MoTe₂, Se_Te center in a sheet, substituted fraction x = 1/24 by r2SCAN+rVV10 => energy of substitution -0.6 eV
CTaW (P3m1), O_C center, substituted fraction x = 1/9 by PBE (remark: doubtful: it includes the strain energy of another functional's geometry) => energy of substitution 0.1 eV
Al₁₀NbW (P312), Ta_Nb center, substituted fraction x = 1/4 by r2SCAN (remark: doubtful: it includes the strain energy of another functional's geometry) => energy of substitution 0.3 eV
BaNb₂O₆Sr (I4/mmm), N_O center, substituted fraction x = 1/18 by PBEsol => energy of substitution 2.5 eV
chalcopyrite CuInSe2 (I-42d), Ga substituting for In, 1 in 8 by PBEsol => energy of substitution -0.1 eV
Cd₂GeO₆Sn (R3), Al_Ge center, substituted fraction x = 1/4 by PBE+D3(BJ) (remark: doubtful: it includes the strain energy of another functional's geometry) => energy of substitution -2.1 eV
α-OSn, Bi_Sn center, substituted fraction x = 1/16 by LDA (remark: doubtful: it includes the strain energy of another functional's geometry) => energy of substitution 1.4 eV
Ge₅Si₁₁ (Pm), Sb_Ge center (site 3 of 5), substituted fraction x = 1/10 by BLYP (remark: doubtful: it includes the strain energy of another functional's geometry) => energy of substitution 1.2 eV
AlGa₂In₃P₆ (P1), Cd_In center (site 1 of 2), substituted fraction x = 1/9 by SevenNet-l3i5 (machine-learned potential) => energy of substitution 0.5 eV
Mg4CdZnO6 (P-3m1), Li substituting for Zn, 1 in 4 by PBEsol => energy of substitution 0.4 eV
cubic SbTi₃, Bi_Sb center, substituted fraction x = 1/8 by PBE => energy of substitution 1.0 eV
Al₂Ga₃InN₆ (P4̄m2), Hg_In center, substituted fraction x = 1/4 by SevenNet-0+D3(BJ) (machine-learned potential) => energy of substitution 2.6 eV
GeSi₆Sn (P4̄2m), P_Ge center, substituted fraction x = 1/4 by PET-MAD-S 1.6 (machine-learned potential) => energy of substitution 0.2 eV
beta-N₄Si₃, Ge_N center (site 1 of 2), substituted fraction x = 1/16 by MACE-MPA-0 (machine-learned potential) => energy of substitution 6.9 eV
Hg₂STe (P3m1), Cd_Hg center (next to 1 S and 3 Te), substituted fraction x = 1/18 by PBEsol => energy of substitution -0.6 eV
NbO₄Zr (P4̄m2), Hf_Zr center, substituted fraction x = 1/4 by PET-OMat-S (machine-learned potential) => energy of substitution -0.3 eV
Ge₃N₈Si₃ (P6̄), B_Si center, substituted fraction x = 1/6 by PBE => energy of substitution 2.7 eV
WSiC2 (R3m), Cr substituting for W, 1 in 7 by PBE => energy of substitution -0.2 eV
MoSSe₃W (P3m1), Sb_Mo center, substituted fraction x = 1/4 by PBE+D3(BJ) => energy of substitution 4.6 eV
Hf₃O₈Sn (Immm), Al_Hf center (site 1 of 2), substituted fraction x = 1/6 by vdW-DF-cx => energy of substitution 4.7 eV
BiGaIn₂P₂ (P3m1), Sn_Bi center, substituted fraction x = 1/4 by LAK (remark: doubtful: it includes the strain energy of another functional's geometry) => energy of substitution 0.1 eV
Ge₃SiSn₂ (P3m1), Sb_Sn center (next to 4 Sn), substituted fraction x = 1/12 by r2SCAN (remark: doubtful) => energy of substitution 0.2 eV
Ge₃O₈Zr (Immm), Nb_Ge center (site 2 of 2), substituted fraction x = 1/6 by PBEsol => energy of substitution -2.5 eV
double perovskite Ba2ScNbO6 (Fm-3m), La substituting for Ba, 1 in 6 by LDA => energy of substitution -0.1 eV
CoFeNiPt (Pmmm), Ag_Co center, substituted fraction x = 1/8 by PBEsol => energy of substitution 0.9 eV
M'-type GdO₄Ta, Zr_Ta center, substituted fraction x = 1/4 by PBEsol => energy of substitution 1.2 eV
CdSnAs2 (R-3m), In substituting for Sn, 1 in 7 by r2SCAN (remark: doubtful: it includes the strain energy of another functional's geometry) => energy of substitution 0.0 eV
MoSi₄W (Fddd), Pb_Mo center, substituted fraction x = 1/4 by vdW-DF-cx (remark: doubtful: it includes the strain energy of another functional's geometry) => energy of substitution 7.8 eV
BGe₂Ta (P3m1), Ga_Ge center (7-fold site), substituted fraction x = 1/18 by WC (remark: doubtful: it includes the strain energy of another functional's geometry) => energy of substitution 0.3 eV
AlAs₆In₅ (P1), Pb_In center (site 2 of 5), substituted fraction x = 1/20 by r2SCAN (remark: doubtful) => energy of substitution 1.4 eV
SrHfC3N6 (R3), Ca substituting for Sr, 1 in 4 by MACE-MPA-0 (machine-learned potential) => energy of substitution -0.1 eV
CrF₃ (R3̄c), H_F center, substituted fraction x = 1/24 by vdW-DF2 (remark: doubtful: it includes the strain energy of another functional's geometry) => energy of substitution 4.2 eV